First-principles data

Task: estimate the HSE06 hybrid DFT result for MgPbBeSnTe₄ (space group P2/m, No. 10).
Answer: computed bandgap 0.00 eV

Q: What does PBEsol+SOC give for Ti₄N (space group Pm3̄m, No. 221) (cell parameters taken from Zr₄N)?
A: The N(E) within ~0.2 eV of EF is 1.456 states/eV per atom and the maximum site-projected spin moment is 0.000 μ_B.

Q: What does DFT (PBEsol) give for WPt₃ (space group P4/mmm, No. 123)?
A: The basal-plane ρλ is 5.488 10⁻¹⁶ Ω m² and the ρ0 × λ (∥ c) is 11.95 10⁻¹⁶ Ω m².

Task: estimate the PET-MAD-S 1.6+D3(BJ) (machine-learned potential) result for KBaHgSb (space group F4̄3m, No. 216).
Answer: atomic volume 35.2 Å3/atom

Q: What does DFT (PBEsol) give for HfCrN (space group P4/nmm, No. 129)?
A: The atomic volume is 11.6 Å3/atom.

Task: estimate the PET-OMat-S (machine-learned potential) result for W₄AlB (space group I422, No. 97).
Answer: highest Gamma-point phonon wavenumber of the calculated cell 492.8 cm^-1 and formation energy referenced to the I4/mcm phases of W₂B and W₂Al 99.15 meV per atom

Q: What does DFT-LDA give for TiAu₂Al (space group Fm3̄m, No. 225)?
A: The ΔHf is -0.52 eV per atom.

Q: What does DFT (PBEsol) give for CsAcSSe (space group R3m, No. 160)?
A: The bulk elastic modulus is 32 GPa.

Q: What does DFT (PBEsol) give for ScAgSe₂ (space group R3m, No. 160) (-1.5% axial strain in the [0001] direction)?
A: The atomic volume is 22.8 Å3/atom.

Q: What does rVV10+SOC give for Pb2BeS3 (space group Immm)?
A: The ΔHf is -0.44 eV per atom.

Task: estimate the DFT-LDA result for KNaHOCl (space group Pm, No. 6).
Answer: average electron effective mass 0.42 m₀

Q: What does SevenNet-l3i5 (machine-learned potential) give for Ta₆Cr₂FeCo₃ (space group Immm, No. 71)?
A: The bulk elastic modulus is 212 GPa.

Task: estimate the BLYP result for TaNi₂Al (space group Fm3̄m, No. 225).
Answer: N(E) within ~0.2 eV of EF 0.605 states/eV per atom and average band velocity magnitude at EF 3.611 10⁵ m/s

Q: What does HSE06 hybrid DFT give for Ba₂AuAs (space group R3̄m, No. 166) (remark: doubtful)?
A: The hole eff. mass (directional harmonic avg.) is 1.317 m₀.

Q: What does DFT (PBEsol) give for Ta2InC (space group P63/mmc) (remark: without LO-TO splitting)?
A: The highest phonon wavenumber at q = 0 (without LO–TO splitting) is 680 cm^-1.

Task: estimate the rSCAN result for GaAl₂P₂Sb (space group I4̄m2, No. 119) (-3.6% axial strain in the [001] direction).
Answer: strain energy 7.562 meV per atom and uniaxial normal stress (compression negative) -2.800 GPa

Task: estimate the HSE06 hybrid DFT result for LuScAu2O6 (space group P2/m) (+3% biaxial strain in the (100) plane).
Answer: atomic volume 14.0 Å3/atom

Q: What does Stillinger-Weber (force field) give for Cd₂Zn₅S₅Te₂ (space group R3m, No. 160)?
A: The bulk elastic modulus is 90 GPa.

Q: What does DFT (PBEsol) give for CSi2 (space group P2/m)?
A: The computed bandgap is 0.00 eV.

Task: estimate the DFT-LDA result for ordered SiTe₀.₅S₁.₅ (space group C2, No. 5).
Answer: computed bandgap 1.89 eV

Q: What does SOGGA11 give for ScTlTe₃ (space group Cmc2₁, No. 36) (remark: doubtful: it includes the strain energy of another functional's geometry)?
A: The ΔHf is -0.68 eV per atom.

Task: estimate the PBEsol+D3(BJ) result for wurtzite ZnTe ((112̄0) biaxial strain, ε = +2%).
Answer: strain energy 6.115 meV per atom and mean biaxial stress (tension positive) 1.773 GPa

Task: estimate the OFR2 result for Pt₄Au (space group R3̄m, No. 166).
Answer: ΔHf 0.02 eV per atom

Task: estimate the PET-MAD-S 1.6 (machine-learned potential) result for In₂AlN₃ (space group P3̄m1, No. 164).
Answer: atomic volume 11.1 Å3/atom